## F/H-terminated AlN(10-10) (one F per surface Al, one H per surface N), etch step *NH + HCl(g) → Cl (on 1 Al) + *NH-H (HCl splitting its H-Cl bond), 0.93 nm² surface cell
r2SCAN+rVV10 results
N-H distance at the transition state (a bond that the reaction forms): 1.15 Å
Cl-H distance at the transition state (a bond that the reaction breaks): 1.66 Å